Simulation summary

According to CHGNet 0.3.0+D3(BJ) (machine-learned potential), a freestanding sheet of HfSeO (remark: without LO-TO splitting) has a highest phonon wavenumber at q = 0 (without LO–TO splitting) of 372 1/cm.